DFT results

PBE run on (0 0 1)-oriented WMo₂ surface (space group I4/mmm), 14.1 Å film (remark: doubtful: it includes the strain energy of another functional's geometry) finished: surface energy σ = 6.80 J/m²
SCAN run on WN (tungsten mononitride) (space group P3m1), neutral V_N defect, under +1% of biaxial strain in the (0001) plane, 36-atom cell, W-rich (remark: doubtful: it includes the strain energy of another functional's geometry) finished: formation energy E_f = -0.61 eV
SevenNet-0+D3(BJ) (machine-learned potential) run on Bi₃SbTe₆ (space group Pm), 2D form, 1 layer finished: cleavage energy Ecl = 0.43 J/m²
PBEsol run on B20 MnSi (space group P213), neutral Mn vacancy, 32-atom cell finished: density of electronic states g(E) within roughly 0.4 eV on either side of the Fermi level = 0.743 states/eV per atom, electron spin polarization in an energy window around EF = -17.57 %, cell spin magnetic moment = 14.87 μ_B, largest local spin magnetic moment μ_spin = 1.115 μ_B
r2SCAN run on KLaTiO4 (space group P4/nmm), (100) surface, 3.8 Å film (remark: doubtful: it includes the strain energy of another functional's geometry) finished: surface energy σ = 0.79 J/m²
PBEsol run on (0 0 1)-oriented ZrTi₄N₅ surface (space group I4/m), 8.6 Å film finished: average distance from each atom to its closest neighbor = 2.032 Å, film thickness (nucleus to nucleus) = 6.568 Å, shortest interatomic contact = 1.963 Å
r2SCAN run on Pd2GeSi (space group P21/m), (010) surface, 5.2 Å film (remark: doubtful: it includes the strain energy of another functional's geometry) finished: surface energy σ = 1.27 J/m²
SevenNet-0 (machine-learned potential) run on HfZr₃O₈ (space group Amm2), neutral V_O defect (site 3 of 6), 24-atom cell, from the pure elements finished: formation energy E_f = 6.11 eV
rSCAN run on (112̄0)-oriented AlB2-type tantalum diboride surface (space group P6/mmm), 4.6 Å film finished: work function Φ = 5.24 eV; vs expt.: TaB2 (P6/mmm): work function 4.09 eV (298 K)
MS2 run on L21 VFe₂Sn, Sb_Sn defect, 25% Sb (remark: not the ground state) finished: density of electronic states g(E) within roughly 0.4 eV on either side of the Fermi level = 0.648 states/eV per atom, electron spin polarization in an energy window around EF = 69.16 %, cell spin magnetic moment = 4.988 μ_B, largest local spin magnetic moment μ_spin = 0.678 μ_B
PET-OMat-S (machine-learned potential) run on Na₂Ag₂Sb₄Se₇S (space group Cm) finished: E_f = -0.39 eV per atom
MACE-MPA-0 (machine-learned potential) run on InAl₄BN₆ (space group Cm) finished: E_f = -0.97 eV per atom
AM05 run on Ca3AsCl3 (space group Pm-3m), neutral Cl interstitial, 28-atom cell, from the pure elements (remark: doubtful: it includes the strain energy of another functional's geometry) finished: formation energy E_f = -0.17 eV
HSE06 run on Sc₂Ge₂S₅ (space group P3̄m1), 2D form, 2 layers finished: E_vac − E_VBM = 6.22 eV
HSE06@PBE run on 2H-SiC (space group P63mc), (10-10) surface, 5.3 Å film, hydrogen-capped finished: calculated minimum vertical band gap = 4.611 eV; vs expt.: bulk SiC (3C, F-43m): smallest direct gap 5.8 eV (X5v-X1c critical point transition, assigned with band calculation, reflectivity)
PET-OMat-S (machine-learned potential) run on (0 1 0)-oriented IrCu₃Al₅ surface (space group Imm2), 6.5 Å film finished: surface energy σ = 1.12 J/m²